Simulation summary

## Mg4Ga2BiSbN8 in #6
PBEsol results
transverse acoustic velocity v_T in polycrystalline form: 3.378 km/s
Debye temperature from elastic wave velocities: 474.4 K

## Nb3Mo2CrC5N in Cm
PET-OMat-S (machine-learned potential) results
remark: not the ground state
transverse acoustic velocity v_T in polycrystalline form: 4.376 km/s
Debye temperature from elastic wave velocities: 655.0 K

## NaLi3O4 in #12
SevenNet-l3i5 (machine-learned potential) results
transverse acoustic velocity v_T in polycrystalline form: 3.518 km/s
Debye temperature from elastic wave velocities: 536.0 K

## Nb5VMo6Si4 in #5
PET-MAD-S 1.6 (machine-learned potential) results
transverse acoustic velocity v_T in polycrystalline form: 3.775 km/s
Debye temperature from elastic wave velocities: 502.9 K

## Au4LiPd2 in #71
r2SCAN results
transverse acoustic velocity v_T in polycrystalline form: 1.502 km/s
Debye temperature from elastic wave velocities: 200.1 K

## Pd6AgGa2 in #69
PBEsol results
transverse acoustic velocity v_T in polycrystalline form: 2.107 km/s
Debye temperature from elastic wave velocities: 289.3 K

## HfTi3Ni2Si4 in #38
MACE-MPA-0 (machine-learned potential) results
transverse acoustic velocity v_T in polycrystalline form: 3.666 km/s
Debye temperature from elastic wave velocities: 500.9 K

## PdPtOCl2 in #15
MACE-MPA-0 (machine-learned potential) results
remark: doubtful: it relaxed to a cell whose proportions differ from the given one's by over 8%
transverse acoustic velocity v_T in polycrystalline form: 1.101 km/s
Debye temperature from elastic wave velocities: 131.2 K

## Zr8SeS3 in #44
PET-OMAD-S (machine-learned potential) results
transverse acoustic velocity v_T in polycrystalline form: 2.788 km/s
Debye temperature from elastic wave velocities: 341.5 K

## Cu3AgZn2Si2S8 in #5
PET-MAD-S 1.6+D3(BJ) (machine-learned potential) results
transverse acoustic velocity v_T in polycrystalline form: 2.537 km/s
Debye temperature from elastic wave velocities: 322.1 K

## K2NaAu3C6 in C2/m
PET-OMat-S (machine-learned potential) results
transverse acoustic velocity v_T in polycrystalline form: 1.855 km/s
Debye temperature from elastic wave velocities: 217.3 K

## NiAgCu2 in #160
PBEsol results
transverse acoustic velocity v_T in polycrystalline form: 2.404 km/s
Debye temperature from elastic wave velocities: 346.3 K